compound & theory & remark & result \\
\hline
Ga(CH3) insertion step at the H3CH2Si–SH bond & OrbMol (a learned potential, on PBE0 structures) & - & binding energy of the pre-reaction complex 15.00 kJ mol⁻¹; insertion barrier relative to separated reactants 57.48 kJ mol⁻¹; energy change of the reaction -106.67 kJ mol⁻¹ \\
O2 on O-precovered Ir(111) (θ_O = 3/8 ML, O away from the pair) & BEEF-vdW (Quantum ESPRESSO) & - & E_act (O2 diss.) 0.00 eV; E_ads(O2, dissociative) -1.89 eV; Φ before O2 adsorption 6.31 eV \\
O2 on Ru(0001), with oxygen at 1/2 ML & HSE06 (our DFT code) & - & E_act (O2 diss.) 0.86 eV; E_ads(O2, dissociative) -3.42 eV; Φ before O2 adsorption 6.05 eV \\
a Σ11(113) grain boundary in Cu & LDA (CP2K, unrelaxed, minimal basis) & - & specific grain boundary resistance 0.07261 fΩ m² \\
interstitial boron occupying a film void with no near neighbours (site 1) in model 17 of the amorphous Ti0.50(Si,Ge)0.50-on-Si0.5Ge0.5 contact & PET-MAD (a learned potential, unrelaxed) & - & impurity segregation energy from the bulk 2.21 eV \\
silicon contacted by amorphous Ni0.50Si0.50 (sample 4) with Se in place of Si at site 2 of plane 2 (4 neighboring Si atoms) & PET-MAD (a learned potential, unrelaxed) & - & impurity segregation energy from the bulk -0.773 eV \\
Sn substituting for Ge in plane 2 at the interface of amorphous Ti0.33(Si,Ge)0.67 on Si0.5Ge0.5 (site 4, with 1 Ti, 3 Ge and 1 Si neighbors, sample 4) & r2SCAN meta-GGA & - & change in volume relative to the undoped structure 6.19 Å3; residual energy following removal of the dopant impurity 0.00044 eV; size of the volume change retained after the dopant is taken out 0.24 Å3 \\
silicon contacted by amorphous Zr0.50Si0.50 (sample 3) with B in place of Si at site 1 of plane 2 (4 neighboring Si atoms) & r2SCAN meta-GGA & - & change in volume relative to the undoped structure -12.8 Å3; residual energy following removal of the dopant impurity 0.00015 eV; size of the volume change retained after the dopant is taken out 0.072 Å3 \\
oxygen adsorbed on Zr(0001) after dosing 30 L O2 at 300 K & PET-MAD (a learned potential) & - & adsorption energy of the last-adsorbed oxygen atoms -6.46 eV; average O adsorption energy -6.82 eV \\
SiCl2 insertion step at the H3Ge–OSiH3 bond & OrbMol (a learned potential, on PBE0 structures) & - & binding energy of the pre-reaction complex 53.96 kJ mol⁻¹; insertion barrier relative to separated reactants -20.98 kJ mol⁻¹; energy change of the reaction -228.69 kJ mol⁻¹ \\
S hopping along Ge(for Si²⁺)-Te(for O)-Si³⁺ at a Si(111)/SiO2 interface, model C (across 45: Si-O-Si 164°) & PET-MAD (a learned potential) & - & energy after the jump minus energy before 0.107 eV; migration energy 0.219 eV \\
SiH(OH) insertion step at the H3Si–SnH3 bond & CCSD(T) at the basis limit & - & insertion barrier relative to separated reactants 17.69 kJ mol⁻¹; energy change of the reaction -167.65 kJ mol⁻¹; singlet-to-triplet excitation energy of the inserting species 169.08 kJ mol⁻¹ \\
Sb_Si in the film at the a-Ti0.50Si0.50/Si interface (sample 3, site 4, neighbors: 7 Ti, 3 Si) & HSE06 + spin-orbit coupling & - & impurity segregation energy from the bulk 0.515 eV; change in n-type Schottky barrier height 0.00535 eV \\
oxygen on Be(0001) at -4.9% strain & the mean of r²SCAN and BEEF-vdW & the structure didn't stay intact; may be unconverged & work function change at 1/4 ML 0.41 eV \\
O/Pt(1 ML)/Cu/Pt(111) system subjected to -0.5% strain & PET-MAD (a learned potential) & - & oxygen adsorption energy (θ = 1/4 ML) -1.88 eV; oxygen adsorption energy for the coverage step from 1/4 to 1/2 ML -1.06 eV; O adsorption energy (θ = 1/2 → 1 ML) 0.0589 eV; vertical vibrational frequency of oxygen at a coverage of 1/4 monolayer 458 1/cm \\
Al substituting for Ge in plane 1 at the interface of amorphous Ti0.50(Si,Ge)0.50 on Si0.5Ge0.5 (site 4, with 3 Ti, 2 Ge and 1 Si neighbors, sample 9) & HSE06 + spin-orbit coupling & - & impurity segregation energy from the bulk -0.714 eV; change in n-type Schottky barrier height 0.185 eV \\
Ru (10-14) grain boundary with C at interstitial site 1 & r²SCAN (CP2K, on a learned potential's structure) & - & specific grain boundary resistance 0.6706 fΩ m² \\
S-doped Ir Σ11(113) grain boundary with one loose-site substitution per 2-fold cell & PET-MAD (a learned potential) & - & GB segregation energy E_seg per defect -0.51 eV; E_GB 0.119 J m-2; excess volume per unit area 0.782 Å \\
Al(CH3) insertion step at the H3Si–SiH3 bond & ωB97M-V (PySCF) & - & insertion barrier relative to separated reactants 89.86 kJ mol⁻¹; energy change of the reaction -100.18 kJ mol⁻¹; singlet-to-triplet excitation energy of the inserting species 222.65 kJ mol⁻¹ \\
Si hopping along O-Si⁴⁺-O in amorphous SiO2, model E (around 37: Si-O-Si 121° and 139°) with charge -1 & PET-MAD (a learned potential) & - & energy of formation relative to the atom in the silicon crystal and an identically charged host 3.99 eV; energy after the jump minus energy before -0.382 eV \\
Σ13(510) CSL boundary in W whose atomic site of large local volume is vacant & PET-MAD (a learned potential) & - & GB segregation energy E_seg per defect 0.318 eV; excess volume per unit area 1.01 Å \\
O2 on a Ru(0001)-supported Pt monolayer precovered with 1/4 ML of oxygen & PET-MAD (a learned potential) & - & E_act (O2 diss.) 0.00 eV; E_ads(O2, dissociative) -1.49 eV \\
interfacial Pt migration in Si(001)/SiO2 (model A, path O-Si⁴⁺-O, site 15, Si-O-Si angles 140°, 139°) & HSE06 hybrid DFT & - & formation energy with respect to the atom in crystalline silicon 2.88 eV; migration energy 1.89 eV \\
Al(SH) insertion step at the H3Si–SiH3 bond & ωB97M-V (Psi4) & - & energy change of the reaction -78.96 kJ mol⁻¹; singlet-to-triplet excitation energy of the inserting species 256.76 kJ mol⁻¹ \\
chemisorbed O on 1 ML Lu/Sc(0001) strained by +7% & PET-MAD (a learned potential) & - & oxygen adsorption energy (θ = 1/4 ML) -7.30 eV; oxygen adsorption energy for the coverage step from 1/4 to 1/2 ML -7.07 eV; O adsorption energy (θ = 1/2 → 1 ML) -7.11 eV; vertical vibrational frequency of oxygen at a coverage of 1/4 monolayer 335 1/cm \\
oxygen diffusion via O–Si⁴⁺–O in amorphous SiO2 strained by +8.0% (model B, around site 30, Si–O–Si bond angles of 128° and 138°) & HSE06 (VASP, on relaxed structures, cutoff ev: 600, fock grid: Normal) & - & energy after the jump minus energy before -2.91 eV; migration energy 1.34 eV \\
P migrating along the Si⁰–Si³⁺–O path at the Si(111)/SiO2 interface under -7.0% strain (charge state -3, model A, entry 13: Si–Si = 2.34 Å, Si–O–Si = 133°) & r²SCAN (CP2K, on a learned potential's structure) & - & energy of formation relative to the atom in the silicon crystal and an identically charged host 0.991 eV; energy after the jump minus energy before 2.94 eV \\
S diffusion hop along the Ga–O–Si⁴⁺ path with Ga on one Si⁴⁺ site in a-SiO2 (model B, across 2, ∠Si–O–Si = 117°) & r²SCAN (VASP, relaxed, arrangements: 3, test path: True) & - & energy after the jump minus energy before 0.458 eV; migration energy 0.839 eV \\
P hopping along O-Ge(for Si⁴⁺)-O at a Si(001)/SiO2 interface, model A (around 32: Si-O-Si 167° and 165°) & PET-MAD (a learned potential) & - & energy after the jump minus energy before 0.212 eV; migration energy 0.562 eV \\
W Σ3(111) grain boundary with B at interstitial site 1 (2-fold supercell) & PET-MAD (a learned potential) & - & GB segregation energy E_seg per defect -2.71 eV; E_GB 1.12 J m-2; excess volume per unit area 0.465 Å \\
O/Pb(111) system at an applied strain of +2% & the mean of r²SCAN and BEEF-vdW & the structure didn't stay intact & oxygen adsorption energy (θ = 1/4 ML) -1.41 eV; oxygen adsorption energy for the coverage step from 1/4 to 1/2 ML -1.48 eV; O adsorption energy (θ = 1/2 → 1 ML) -1.51 eV; work function change at 1/4 ML 0.21 eV; energy of surface–subsurface layer interchange in the presence of chemisorbed O 0.00 eV/atom \\
In for Si in the film (site 1, with 3 Ti and 3 Si as neighbours) at a contact of amorphous Ti0.50Si0.50 on Si, wide sample 5 & a tunnelling model on r²SCAN (VASP, unrelaxed, spin orbit: False) & - & log10(contact resistivity in ohm-cm²) -8.94 \\